Calculated properties

AlPS2Se2 (P1) by PBEsol (remark: without LO-TO splitting) → highest zone-center phonon frequency 516 cm⁻¹
CaIn2Po4 (I422) by PET-MAD-S 1.6 (machine-learned potential) (remark: without LO-TO splitting) → highest zone-center phonon frequency 164 cm⁻¹
TiTaCo4Ir2 (Pmm2) by PBEsol (remark: without LO-TO splitting) → highest zone-center phonon frequency 287 cm⁻¹
C13H11Br2N2Sb (Cm), at a pressure of 4 GPa by PBEsol (remark: without LO-TO splitting) → highest zone-center phonon frequency 3118 cm⁻¹